Calculated properties

| formula | space group | system | method | remark | result |
|---|---|---|---|---|---|
| the reaction Ni(PF3)3* → Ni(PF3)2* + PF3* on Al-terminated NiAl(100) | - | - | r2SCAN+rVV10//rev-vdW-DF2 | this method puts whole depositions too far uphill | ΔrE for separately adsorbed species -2.38 eV |
| zircon (ZrSiO4) | - | N-P pair (NO–PSi), charge -1, spin 1/2, about C1 symmetry, nucleus: O with 1 P at 1.55 Å and 2 Zr at 2.25 to 2.27 Å, 2.27 Å from the atom with the most spin | DD-PBE0 on HSE06 geometries | this charge is never the stable one | a_iso(¹⁷O) 6.01 MHz; ¹⁷O dipolar hyperfine coupling T (A∥ = a_iso + 2T) -1.23 MHz; ¹⁷O quadrupole coupling constant -5.24 MHz; Voronoi spin population of the atom 0.039 electrons |
| free-standing (110)-cut membrane of rutile-structured TiO2 (P42/mnm) comprising 6 cationic layers | - | bare 2×1 supercell of 38 Å² with 1 Hf substituting for Ti, dopants in the surface cation layer | one-shot HSE06 on r2SCAN+rVV10 orbitals and geometries | not checked against measurements; the k-mesh can miss a band edge | ionization potential (IP) at the face nearest the dopants 8.54 eV; far-side ionization potential (IP) 8.33 eV |
| hydroxylated α-Al2O3(0001), with 15.3 bridging OH per nm² | - | band of the symmetric Ru-C stretch of CH bonded to two C and Ru (one mode per cell) at the reacting site after the step O-H* + RuCp2 → O-Ru(C5H5)* + CpH, 1.4 nm² cell | PBEsol | such values missed their lab check in r2SCAN+rVV10; the product may have lower forms; less sure, as it couples to atoms that were held | vibrational frequency in the harmonic approximation 431 1/cm |
| RhAl | Pm-3m | interstitial I (I(i)), at 1 bar I2, assuming no compound formation | r²SCAN | not checked against measurements; the small cell strains the interstitial, raising its energy | log10 of the iodine solubility (atoms per host atom) at 100 °C -174.2; log10 of the iodine solubility (atoms per host atom) at 400 °C -98.6; log10 of the iodine solubility (atoms per host atom) at 800 °C -63.5 |
| θ-CuAl2(001) (Al-terminated)/WC-type TaN(0001) (N-terminated) CSL interface with Mn in place of Cu | - | lowest-energy site, one solute atom per 1.08 nm², 3:15 surface unit cell match, twist angle 15°, TaN strain 0.1% and -3.7% | r²SCAN | an idealized interface, with no sites tried inside the TaN | smallest Mn-Cu spacing around the Mn solute 2.45 Å; smallest Mn-Al spacing around the Mn solute 2.56 Å; Hirshfeld magnetic moment of the Mn solute 3.16 Bohr magnetons; Voronoi atomic volume of segregated Mn 14.3 Å3 |
| fluorine-terminated m-ZrO2(001) with a bridging F density of 7.5 nm⁻² | - | Cl atom (bonded to Zr of the surface) of reacted SiMe3Cl (split into C3H9Si (on O) and Cl (on Zr)), adsorbed at a surface density of 0.93 × 10¹⁴ per cm² | HSE06 ΔSCF on r2SCAN+rVV10 geometries | its lab check passed, but had no case like this; other products may be lower | binding energy Eb of the chlorine 2p3/2 level with respect to the vacuum level of the surface without adsorbates (calibrated to one measured line) 203.47 eV |
| HfO2/SiO2/Si(110) | - | Hf atom (bonded to 6 O at 1.98 to 2.28 Å; 3.4 Å from the defect's centre; 3.6 Å into the amorphous HfO2 from the SiO2/HfO2 interface nearest the channel's lower face) at an O vacancy (charge +2; 4.8 Å into the amorphous HfO2 from the SiO2/HfO2 interface nearest the channel's upper face) in a stack | HSE06 ΔSCF | atoms' shifts narrowly missed their lab check; one small model of the interface; includes a wider rearrangement of the stack; a final state kept from drawing electrons into an empty level; the frozen core made Hf's shifts 21% too large in test molecules | core-level shift (CLS) of Hf 4f from its mean binding energy inside the pristine (defect-free) amorphous HfO2 0.91 eV |
| amorphous In-Ga-Zn oxide (In:Ga:Zn = 3:2:1) | - | O atom (bonded to 2 In and 1 Ga; 3.12 Å from the defect) at an O vacancy holding one H (charge -1; as H on metal; the missing O was bonded to 2 In and 2 Ga; nearest metals Ga at 1.6 Å, Ga at 1.7 Å, In at 2.5 Å, In at 2.9 Å and In at 3.5 Å) | LAK on r2SCAN geometries | such values missed their lab check; a learned potential made the glass; metals trap two of the electrons, and in HSE06 such forms are almost never as stable as charge +1; includes a lasting rearrangement of the glass | ¹⁷O NMR quadrupolar coupling parameter C_Q 4.86 MHz |
| Si in place of one N atom in the top plane of the TiN(100) surface | - | Si relaxes off the site | r2SCAN+rVV10 on rescaled rev-vdW-DF2 geometries | the same calculation in rev-vdW-DF2 missed its lab check on pure metals | Si-for-N substitution energy vs. solid Si (Si source) and NH3(g) less 3/2 H2 (N sink) 1.78 eV |
| shorted capacitor of tetragonal (P42/nmc) ZrO2 (100) between RuAl(110) electrodes | - | 8 cation planes thick, clamped to the polar phase's lattice, pseudocubic indices, fourfold axis in the plane along the polar phase's long axis, CsCl-type RuAl strained to fit the film, abrupt single-domain model | RPBE on r2SCAN+rVV10 geometries | not checked against measurements | change in the capacitor's total energy on going from the polar film to this phase 46 meV per formula unit; interface-and-field contribution to the energy relative to the polar capacitor 0.03 J/m^2 |
| reaction of Pt(CH2CHCH2)2 gas with 6 (CH3)2NNH2 gas to form solid platinum, 6 CH3NCH2(g), 6 HCN(g) and 11 H2(g) | - | - | CCSD(T) with measured sublimation enthalpies | - | reaction enthalpy ΔH at T = 298 K 5.67 eV |
| β-Si3N4(0001) with 6.0 NH2/nm² and 6.0 NH/nm² | - | band of the N-H stretch of weakly hydrogen-bonded NH bonded to Ru and Si (one mode per cell) at the reacting site after the step N-H* + RuCp2 → N-Ru(C5H5)* + CpH, supercell cross-section 1.5 nm² | PBEsol | not checked against measurements; the product may have lower forms | out-of-plane IR intensity per cell 0.0 km/mol |
| isolated Al atom adsorbed on graphene at +1.5% biaxial strain | - | - | PBEsol | the same calculation in r2SCAN+rVV10 missed its lab check on metal adatoms | energy change on adsorbing an isolated atom on the surface (negative if bound) -1.390 eV |
| amorphous InGaZnO4 | - | Ga atom (bonded to 4 O; 2.90 Å from the defect) at an O vacancy with one H 2.7 Å away (charge -1; as H on metal; the missing O was bonded to 1 In and 2 Zn; the metals nearest to the vacant site are Zn at 1.2 Å, Zn at 1.8 Å, In at 2.3 Å, Ga at 2.9 Å and Ga at 2.9 Å) | HSE06 on r2SCAN geometries | such values missed their lab check; a learned potential made the glass; metals trap two of the electrons, and in HSE06 such forms are almost never as stable as charge +1 | ⁷¹Ga NMR quadrupolar coupling parameter C_Q 14.0 MHz |
| Mo growth on Mo(111) by thermal ALD, half-cycle A: MoOCl4, half-cycle B: Si2H6 | - | doses: 10 Pa for 2 s then 100 Pa for 10 s, with 5 s purges | a mean-field microkinetic model on optB88-vdW//rev-vdW-DF2 (worse than guessing on published processes) | this model missed its lab check; some by-products' volatility is assumed; etching; that may be false, as this functional puts deposition too far uphill | net number of Mo atoms deposited per unit area per cycle at 300 °C -0.75 atoms/nm²; net number of Mo atoms deposited per unit area per cycle at 400 °C -26 atoms/nm² |